We ran r2SCAN on Ca3Ni6Cu2Al (space group C2/m) and found that its density of states within about 0.4 eV of the Fermi level is 0.607 states/eV per atom.
We ran WC on Fe6SiSn2 (space group P-62m, #189) and found that its volume is 13.5 Å³/atom.
When a neutral vacant germanium site (site 1 of 2) in Ge2Si5 (space group I-4m2, #119) (70-atom cell) is calculated with r2SCAN, the mean outward shift of the defect site's first shell of neighbours is -0.298 Å and the largest shift of a host atom is 0.406 Å.
We ran PBEsol on the SnPbS2(10-10) surface (space group P-3m1, #164) (8.3 Å film) (remark: doubtful: the cells may differ in a second way, such as a distortion that only some of them made, so their differences needn't come from the stated change) and found that its ionization energy is 4.43 eV.
When the (110) surface of Co2PtNiAl2 (space group P4mm) (7.9 Å film) is calculated with vdW-DF2, the net moment is 0.27 μB/atom.
When the NaAsS2(100) surface (space group C2/c, #15) (13.2 Å film) is calculated with LDA (remark: doubtful: it includes the strain energy of another functional's geometry), the surface energy is 0.40 J/m2.
We ran r2SCAN on In2CdSiAs4 (space group I-42m, #121) and found that its lattice constant a is 6.013 Å and its lattice constant c is 11.58 Å.
We ran MACE-MPA-0 (machine-learned potential) on Ni2Pt7Cu5W2 (space group I-42m, #121) and found that its transverse speed of sound in a polycrystal is 2.171 km/s and its elastic Debye temperature is 301.8 K.